DFT results

With HSE06, we obtain for Mo-substitutional Ga in freestanding ML 2H-MoTe2 (remark: not checked against measurements) a formation energy when neutral (from solid Ga and bcc Mo) of 3.04 eV.

Calculations on substitutional defect (OH2)_S in an unsupported 2H-MoS2 monolayer with HSE06 (remark: the same atoms are lower as another defect; a lower bound, as the guest's own compounds aren't counted; not checked against measurements) yield a formation energy of the neutral defect under Mo-rich conditions, with O from O2 gas and H from H2 gas of -0.77 eV and a formation energy of the neutral defect under S-rich conditions, with O from O2 gas and H from H2 gas of 0.69 eV.

With r²SCAN+rVV10, we obtain for Ni substituting for W adjacent to V_Se in free-standing monolayer 2H-WSe2 (remark: a lower bound, as the guest's own compounds aren't counted; not checked against measurements) an E_form of the neutral defect, W-rich, Ni reference: fcc bulk of 3.92 eV and an E_form of the neutral defect, Se-rich, Ni reference: fcc bulk of 3.11 eV.

Calculations on NO on P's site in free-standing monolayer phosphorene with HSE06 (remark: not checked against measurements) yield a formation energy when neutral (from N2 gas, O2 gas and black P) of -1.57 eV and an E_f^neutral (μ_P from the monolayer, other species from the elements) of -1.56 eV.

With rev-vdW-DF2, we obtain for a single Ni adatom on a free-standing WS2 (2H) monolayer at 2% biaxial compression (remark: not checked against measurements) a neutral-state formation energy with face-centred cubic nickel as the reference phase of 1.78 eV.

With rev-vdW-DF2, we obtain for Mn_Pt point defect in suspended monolayer 1T-PtSe2 (remark: a lower bound, as the guest's own compounds aren't counted; not checked against measurements) an E_form (neutral, Pt-rich, α-Mn reservoir) of -0.02 eV and an E_form (neutral, Se-rich, α-Mn reservoir) of -0.90 eV.

Calculations on Cl on an inner site of S in free-standing monolayer TiS3 with rev-vdW-DF2 (remark: depends on the cell's size; a carrier spreads over the cell; not checked against measurements) yield a neutral-defect formation energy versus Cl2(g) and α-S of -0.56 eV.

Calculations on Se-site substitutional CH in a single layer of GaSe in vacuum with HSE06 (remark: not checked against measurements) yield a formation energy when neutral (from graphite, H2 gas and solid Se) of 3.16 eV.

Calculations on In_ad on free-standing ML GaS with HSE06 (remark: not checked against measurements) yield a ΔEf (q = 0, solid In reference) of 1.79 eV.

With rev-vdW-DF2, we obtain for substitutional Re on the Sn site in freestanding 1T-SnS2 monolayer (remark: not checked against measurements) a neutral formation energy E_f⁰ (hcp Re, α-Sn references) of 0.75 eV.

With r²SCAN+rVV10, we obtain for Hf on Se's site in free-standing monolayer 2H-MoSe2 (remark: not checked against measurements) an E_f^0 (hcp Hf and solid Se references) of 2.65 eV.

With HSE06, we obtain for free-standing single layer of 1T-SnSe2 with one adsorbed nitrogen atom (remark: the same atoms are lower as another defect; not checked against measurements) a neutral defect formation energy referenced to N2 gas of 3.12 eV.

With rev-vdW-DF2, we obtain for Fe_Zr point defect in suspended monolayer 1T-ZrSe2 (remark: depends on the cell's size; a lower bound, as the guest's own compounds aren't counted; not checked against measurements) an E_f (q = 0, Zr-rich, μ_Fe = μ(bcc Fe)) of 4.65 eV and an E_f (q = 0, Se-rich, μ_Fe = μ(bcc Fe)) of 0.76 eV.

With r²SCAN+rVV10, we obtain for Al on Sn's site in free-standing monolayer SnS (puckered) (remark: not checked against measurements) a formation energy in charge state 0, referenced to the fcc Al and α-Sn elemental phases of -0.36 eV.

With HSE06, we obtain for Sb at the Se site of monolayer PdSe2 in the pentagonal phase (free-standing) (remark: a hybrid suits the metal reservoir poorly; not checked against measurements) a formation energy of the neutral defect relative to solid Sb and solid Se of 0.91 eV.

With r²SCAN+rVV10, we obtain for B-site Fe substitutional in a freestanding hexagonal BN sheet (remark: depends on the cell's size; a lower bound, as the guest's own compounds aren't counted; not checked against measurements) an E_f (q = 0, B-rich, μ_Fe = μ(bcc Fe)) of 6.12 eV and an E_f (q = 0, N-rich, μ_Fe = μ(bcc Fe)) of 3.44 eV.